Computed values

tetragonal Fe2PtNi [I4/mmm, No. 139]; EAM (force field) (remark: without LO-TO splitting); maximum zone-center phonon frequency (no LO-TO splitting) 269 cm⁻¹